{"formula": "SrAg", "sg": "#63", "xc": "RPA on RPBE's orbitals, for r2SCAN's lowest face", "surface energy by the RPA [J/m²]": 0.53}